## gas-phase dissociation iPr-fmd → (CH3)2CHNCH + NiPr, parent molecule: the neutral radical of the N,N'-diisopropylformamidinato ligand
B2GP-PLYP-D3(BJ)//ωB97X-D3(BJ) results
remark: not checked against measurements
bond dissociation energy (BDE) at 0 K: 3.49 eV

## silicon (100)-(2×1) with a single chlorine on each dimer atom, etch step (*Si)2(*SiCl)GeCl + HCl(g) → (*Si)(*SiCl)GeCl2 + *SiH (HCl breaking the Ge-Si back bond; Ge in place of the reacting Si atom), periodic surface cell, 1.18 nm² in area
HSE06-D3(BJ)//r²SCAN+rVV10 results
remark: not checked against measurements
pre-reaction adsorption energy, negative for a bound state: -0.18 eV
energy change from the separated reactants to the product: 0.51 eV

## Si0.5Ge0.5(100)-(2×1), with one H on each dimer atom, reaction Si-H* + Hf(NMe2)4 → Si-Hf(NMe2)3* + HNMe2 (Hf(NMe2)4 = tetrakis(dimethylamido)hafnium), 1.22 nm² cell, gas at 10 Pa
transition-state theory on r²SCAN+rVV10 results
remark: this method missed its lab check on sticking probabilities; a lower path may exist; one random arrangement of the alloy; with estimated vibrations
log10 of the net turnover frequency in s⁻¹ at 150 °C, neglecting competing reactions: -1.7
log10 of the net turnover frequency in s⁻¹ at 250 °C, neglecting competing reactions: -1.9
log10 of the net turnover frequency in s⁻¹ at 350 °C, neglecting competing reactions: -2.0
log10 of the net turnover frequency in s⁻¹ at 450 °C, neglecting competing reactions: -2.0

## WZ AlN(0001) between (0001)-oriented hafnium plates with no voltage across them, 8 cation planes thick, hcp Hf strained to fit the film, single domain
self-consistent HSE06 on r²SCAN+rVV10 geometries results
remark: not checked against measurements; an interface reacted; a hybrid is unreliable in the metal
electric field in the film perpendicular to the interfaces (positive in the polarisation direction): 2.0 MV/cm

## gas-phase reaction AlMe(NMe2)2 → AlMe(NMe2) + NMe2
r²SCAN-D4//PBE0-D3(BJ) results
remark: not checked against measurements
bond dissociation energy at 298 K (as an enthalpy): 349.9 kJ mol⁻¹

## *CH3C(C)CHC(C)CH → *CH3C(C)CHC(C)C + *H over Ru(0001)
optB88-vdW//rev-vdW-DF2 results
remark: the same calculation in rev-vdW-DF2 missed its lab check
forward activation barrier from the adsorbed reactant: 0.64 eV

## cassiterite (stannic oxide), Sn-site Ti, lowest-energy structure taken separately for each charge
DD-r²SCAN results
remark: not checked against measurements
lowest eigenvalue of the elastic dipole tensor in charge state 0 (positive for lattice expansion): -9.5 eV
median of the three elastic dipole tensor eigenvalues for the defect with charge 0 (positive when the crystal tends to expand): -6.7 eV
largest eigenvalue of the defect force-dipole tensor at charge 0 (positive when the defect expands the lattice): -5.7 eV

## *CH2 → *CH + *H on Al3Ta(110) (Al-terminated)
optB88-vdW//rev-vdW-DF2 results
remark: not checked against measurements
surface reaction energy ΔE, each adsorbate in its own cell: 0.64 eV

## amorphous indium gallium zinc oxide with an atomic ratio of In:Ga:Zn = 1:3:2, O atom (neighbours Ga at 1.84 Å (which has 4 O), Ga at 1.92 Å (3 O), In at 2.14 Å (5 O); 3.29 Å from the defect) at an O vacancy holding one H (charge -1; as H on metal; the missing O was bonded to 3 Ga; nearest metals Ga at 1.6 Å, Ga at 1.8 Å, Ga at 2.1 Å, Ga at 3.4 Å and Ga at 3.6 Å)
DFT (r2SCAN) results
remark: not checked against measurements; a learned potential made the glass; metals trap two of the electrons, and in HSE06 such forms are almost never as stable as charge +1; without the cell's charged background, about 0.2 eV higher per unit of positive charge; with the core hole its sign may differ
initial-state O 1s core-level shift (CLS) from the mean O binding energy in the defect-free film: -0.23 eV
O 1s binding energy shift without final-state effects, relative to the same atom in the absence of the defect: -0.39 eV

## HfO2 on GaAs(001) (Ga-term.), mean line of the regular Hf atoms inside the amorphous HfO2 in a stack
PBEsol ΔSCF on HSE06 geometries results
remark: one small model of the interface
ΔE_B(Hf 4f) relative to HfF4(g) (solid from E_VBM of GaAs, gas from E_vac): -8.93 eV

## diamond-cubic germanium (Fd-3m, no. 227), single vacancy, at the measured lattice, charge -1, spin 1/2, about Cs symmetry, nucleus: Ge with 3 Ge at 2.49 Å, with the most spin
PBEsol on HSE06 geometries results
remark: probably depends on the cell's size; sensitive to the k-mesh; rough, as it's sensitive to the k-mesh; the isotropic part lacks core polarization
a_iso(⁷³Ge): -113 MHz
b(⁷³Ge) (hyperfine tensor with A∥ = a + 2b): -7.51 MHz

## bare W(110), reaction AlCl3 → AlCl2* + Cl* at a full inhibitor layer of (dimethylamino)trimethylsilane (bound by SiMe3(NMe2) → SiC5H14N* + ½ H2; 2.0 per nm²), less one molecule per cell,, 1.48 nm² cell, gas at 10 Pa
transition-state theory on r²SCAN+rVV10 results
remark: not checked against measurements; with estimated vibrations
Arrhenius activation energy at 250 °C, relative to the adsorbed state: 0.15 eV
log10 of the frequency factor for reaction of the adsorbed molecule in s⁻¹ at 250 °C: 13.1
log10 of the forward rate constant from the adsorbed state (s⁻¹) at 250 °C: 11.6
log10(k_rev/s⁻¹) at 250 °C: 12.1
log10 of the gross forward rate per site in s⁻¹ at 250 °C, not corrected for the reverse reaction: 4.3

## an isolated pair of neutral Na and Rh atoms, lowest electronic state found, relative to the separate atoms
scalar-relativistic ωB97M-V results
remark: not checked against measurements
energy relative to the separated atoms at R = 1.8 Å: 1.878 eV
energy relative to the separated atoms at R = 2 Å: 0.277 eV
energy relative to the separated atoms at R = 2.2 Å: -0.696 eV
energy relative to the separated atoms at R = 2.4 Å: -1.190 eV

## pristine InP(110), surface P atom (bonded to 3 In, and to F of the adsorbate; 0.4 Å below the adsorbate-free surface's top heavy atom) beside reacted F2 (split into F (on P) and F (on In)), surface coverage 0.68 nm⁻²
r²SCAN+rVV10 results
remark: other products may be lower
P-In bond length (min): 2.56 angstrom
maximum P–In bond length: 2.65 angstrom
surface–adsorbate P–F bond length: 1.62 angstrom

## one Ga atom on free-standing pristine monolayer 1H-NbS2
RPBE on rev-vdW-DF2 geometries results
remark: not checked against measurements
energy barrier for passing through the monolayer from the landing site: 4.16 eV

## an isolated pair of neutral S and Rh atoms, lowest electronic state found, relative to the separate atoms
scalar-relativistic r²SCAN results
remark: not checked against measurements
energy relative to the separated atoms at R = 0.6 Å: 751.8 eV
energy relative to the separated atoms at R = 0.7 Å: 455.9 eV
energy relative to the separated atoms at R = 0.8 Å: 279.9 eV
energy relative to the separated atoms at R = 0.9 Å: 167.2 eV
energy relative to the separated atoms at R = 1 Å: 99.16 eV
energy relative to the separated atoms at R = 1.1 Å: 59.03 eV

## tetragonal titanium aluminide (P4/mmm, no. 123), P at an interstitial site, most stable position, P coordination: 4 Ti + 2 Al
DFT (r2SCAN) results
remark: run without spin, though r2SCAN would give the crystal moments
P LVM energy (lowest of 3 modes, fixed host): 49 meV
intermediate ħω of the three localized P modes in a rigid host lattice: 59 meV
highest of the three localised-mode energies of phosphorus (frozen host): 59 meV

## the aqueous equilibrium [Ti(OH)4(H2O)2] + C7H5NO4 ⇌ [TiO(C7H3NO4)(H2O)3] + 2 H2O, ligand, in any protonation state: dipicolinate
PBE0-D3(BJ)/SMD//B3LYP-D4 with 12 explicit outer waters results
remark: not checked against measurements, and ωB97M-V/SMD's mean absolute error on binding constants is 1.8 log units
common logarithm of the reaction equilibrium constant at 25 °C: 15.7

## asymmetric 51° (7 -1 2)/(5 -3 -2) bicrystal boundary in TiSi (FeB prototype)
DFT (r2SCAN) results
remark: a lower structure may exist
site-to-nucleus distance of the largest interstitial site: 2.24 angstrom

## α-Al2O3 (0001) (hydroxylated, bridging OH: 15.3 nm⁻²), O atom (in C3H7AlO; bonded to C and Al) of the adsorbed product of the step O-H* + O-AlMe(OiPr)* → (O)2Al(OiPr)* + CH4 (earlier: AlMe2(OiPr) monomer binds at O-H and loses Me as CH4), surface coverage 0.73 nm⁻²
r²SCAN ΔSCF on r²SCAN+rVV10 geometries results
remark: not checked against measurements; the product may have lower forms
O 1s core-level shift with respect to O bound to C and Al in gaseous dimethylaluminum isopropoxide: -1.40 eV
initial-state part of the O 1s shift (relative to O bonded to C and Al in gaseous AlMe2(OiPr)): -0.82 eV
final-state (screening) part of the O 1s shift (relative to O bonded to C and Al in gaseous AlMe2(OiPr)): -0.58 eV

## [Hf(OH)4(H2O)2](aq) + H2PO2⁻(aq) + H⁺(aq) ⇌ [Hf(H2PO2)(OH)3(H2O)2](aq) + H2O, ligand, in any protonation state: hypophosphite
ωB97M-V/SMD//B3LYP-D4 with no outer waters and a literature proton hydration energy results
remark: not checked against measurements, and ωB97M-V/SMD's mean absolute error on binding constants is 8.1 log units
common logarithm of the reaction equilibrium constant at 25 °C: 11.4
standard reaction free energy ΔG° at 25 °C: -65.3 kJ mol⁻¹

## adsorbed cyclo[C(CH3)(SiH)CHCHCHCH] on the Si-terminated PtSi(011) surface (axes b < a < c)
optB88-vdW//rev-vdW-DF2 results
remark: the same calculation in rev-vdW-DF2 missed its lab check
formation energy E_f with respect to gaseous CH4, SiH4 and H2: 4.79 eV

## Mo(NH2)(OH)* dissociation to Mo(NH2)* + OH* on β-Mo2N(001) (Mo/N termination)
optB88-vdW//rev-vdW-DF2 results
remark: this method puts whole depositions too far uphill; the program warned about an electronic state
surface reaction energy ΔE, each adsorbate in its own cell: 1.13 eV

## freestanding (101)-oriented HfO2 thin film 8 cation layers thick, cut from the ferroelectric orthorhombic Pca2_1 phase, polar axis ∥ c, 1 O removed and 1 NH put in instead at each surface of a 36 Å² cell
r²SCAN+rVV10 results
remark: not checked against measurements; it may have no barrier to the lower form; only metastable
effective coordination number (ECoN) of cation layer 7 from the positive polar face: 6.3
effective coordination number (ECoN) of cation layer 8 from the positive polar face: 5.1